Calculated properties

With r²SCAN, we obtain for an In atom (bonded to 5 O; to 6 O without the defect; 2.37 Å from the defect) at an O vacancy (charge +2; the missing O was bonded to 2 In and 2 Zn; nearest metals In at 2.4 Å, Zn at 2.4 Å, In at 2.4 Å, Zn at 2.5 Å and Zn at 3.2 Å) in amorphous phase of InGaZnO$_{4}$ (270 K/ps quench) (remark: such values missed their lab check, which had only other elements; a learned potential made the glass; the sign means little, as η is near 1) a ¹¹⁵In nuclear quadrupole coupling constant (C_Q) of -189 MHz and an asymmetry parameter η of the electric field gradient tensor of 1. Calculations on an In atom (bonded to 5 O; 3.22 Å from the defect) at an O vacancy holding two H (charge +2; as one H on metal and a hydroxyl; the missing O was bonded to 3 In and 1 Zn; nearest metals In at 2.1 Å, In at 2.1 Å, In at 2.6 Å, Zn at 2.7 Å and In at 3.6 Å) in amorphous mixed oxide of indium, gallium and zinc in the atomic proportions 5:1:3 with r²SCAN (remark: such values missed their lab check, which had only other elements; a learned potential made the glass; includes a lasting rearrangement of the glass) yield a ¹¹⁵In nuclear quadrupole coupling constant (C_Q) of 343 MHz and an asymmetry parameter η of the electric field gradient tensor of 0.51. Calculations on an In atom (bonded to 5 O; 3.65 Å from the defect) at an O vacancy holding two H (charge 0; as two H on metals; the missing O was bonded to 4 In; nearest metals In at 2.1 Å, In at 2.4 Å, In at 2.7 Å, In at 2.8 Å and In at 3.5 Å) in amorphous In$_{2}$O$_{3}$ with HSE06 on r2SCAN geometries (remark: such values missed their lab check, which had only other elements; a learned potential made the glass; includes a lasting rearrangement of the glass) yield a ¹¹⁵In nuclear quadrupole coupling constant (C_Q) of 233 MHz. Calculations on an In atom (bonded to 6 O at 2.03 to 2.37 Å) in amorphous mixed oxide of indium, gallium and zinc in the atomic proportions 4:2:3 (defect-free, quenched sample 1) with HSE06 on r2SCAN geometries (remark: such values missed their lab check, which had only other elements; a learned potential made the glass) yield a ¹¹⁵In nuclear quadrupole coupling constant (C_Q) of -323 MHz.